DFT results

formula  symmetry  method  result
Ca2IrH5  I4mm, No. 107  PBEsol  hole effective mass (harmonic mean over directions) 1.017 mₑ; VRH shear modulus G 38.85 GPa; Young's modulus E in the Hill approximation 94.32 GPa; elastic stiffness constant C11 99.86 GPa; elastic stiffness constant C12 36.24 GPa
Li2MgHfSe4  P2/m, No. 10  PBEsol  hole effective mass (harmonic mean over directions) 0.399 mₑ; VRH shear modulus G 31.14 GPa; Young's modulus E in the Hill approximation 76.92 GPa; Voigt-Reuss-Hill Poisson ratio ν_VRH 0.235; longitudinal wave speed c_L in a polycrystal 4.020 km/s